Computed values

With r²SCAN+U, with Pr³⁺ and U = 5 eV, we obtain for PtPr (Cmcm, orthorhombic) (U: 5, valence: 3) a top of the occupied 4f states (r2SCAN+U) of -4.5 eV and a bottom of the unoccupied 4f states (r2SCAN+U) of 1.6 eV.

Calculations on SnEu2F6 (P-3m1, trigonal) (U: 5, valence: 2) with r²SCAN+U, with Eu²⁺ and U = 5 eV yield a top of the occupied 4f states (r2SCAN+U) of 2.5 eV and a bottom of the unoccupied 4f states (r2SCAN+U) of 13.2 eV.